{"formula": "RuAsTe", "sg": "P21/c", "case": "self-trapped hole", "xc": "r²SCAN", "remark": "no self-trapped carrier was found", "polaron binding energy [eV]": 0.00}